Calculated properties

gallium in silicon (001) strained by +3.35% and exposed to antimony at Δμ = −0.39 eV was studied in r²SCAN, where its specific surface energy equals 0.669 J/m2, its chemical potential at which the surface clears equals -1.14 eV, its separation from the nearest phase boundary equals 0.69 eV and its energy change upon segregation ΔE$_{seg}$ equals -0.518 eV.